DFT results

r2SCAN meta-GGA gives the (110) face of ErNbRu₂ (Fm-3m) an E_surf of 2.02 J m-2. r2SCAN meta-GGA predicts that the (0001) face of C40 vanadium disilicide (P6₄22) has an electron work function of 4.05 eV. Experiment gives VSi2 (P6222) a work function of 3.2 eV (298 K). r2SCAN, intrinsic part, bands filled at 300 K gives WRh₂ (Pnma) a r2SCAN spin Hall conductivity with spin polarization parallel to the spin current of 158 ħ/e S/cm and a spin Hall conductivity (r2SCAN) of 152 ħ/e S/cm. Boltzmann equation in PET-MAD, on a structure that the potential relaxed and DFT didn't predicts that RuBeGe (I4mm) (temperature: 300) has a proportion of lattice thermal conductivity due to interband phonon tunnelling at room temperature (Boltzmann transport, machine-learned interatomic potential) of 0.29 %, a proportion of heat-carrying phonon scattering due to 4-phonon interactions at room temperature (Peierls-Boltzmann equation, machine-learning force field) of 8.2 %, a mean free path above which phonons carry half of the heat at room temperature (Boltzmann transport, machine-learned potential) of 36.2 nm, an a-axis lattice thermal conductivity at room temperature (BTE, machine-learned potential) of 17.18 W/(m·K), a lattice thermal conductivity along the b axis at room temperature from the Boltzmann transport equation with a machine-learning potential of 17.18 W/(m·K) and a lattice thermal conductivity along [001] at room temperature obtained by solving the BTE with MLIP force constants of 20.80 W/(m·K). r2SCAN meta-GGA gives SiB₄CP₄ (R3m) (temperature: 300) a lattice thermal conductivity along the c axis at room temperature (BTE, r2SCAN) of 240.48 W/(m·K) and a relative increase in r²SCAN κ_lat at room temperature on removing phonon-isotope scattering of 9.6 %. strained cells' stresses (r2SCAN+rVV10) predicts that LiGe₂SbTe₄ (R3m) (temperature: 600, bands: hse06, carriers: holes, doping: 19) has a longitudinal modulus C_L as entered in AMSET of 66 GPa. r2SCAN meta-GGA predicts that galena (lead sulfide) has a volumetric mass density of 7.45 g/cm³, an energy relative to the most stable decomposition products of -367 meV per atom and an energy of cohesion of 3.55 eV atom⁻¹. In the lab, it shows a density of 7.57 g/cm³ (galena, X-ray cell) and a cohesive energy of 574.2 kJ/mol, or 2.976 eV per atom (298.15 K, atomisation enthalpy at 298 K). r2SCAN meta-GGA predicts that V2FeB2 (P4/mbm) has an atomic volume of 9.4 Å3/atom.